Crystal & Space group & System & Theory & Remark & Result \\
\hline
ICl & Cm & neutral Cl vacancy (1-fold site), 32-atom cell, I-rich & MACE-MPA-0+D3(BJ) (machine-learned potential) & - & energy of formation -0.02 eV \\
IrMoO$_{5}$ & Amm2, no. 38 & point defect Al$_{Ir}$, site fraction 1/4 & DFT-LDA & doubtful: it includes the strain energy of another functional's geometry & substitution energy -5.78 eV \\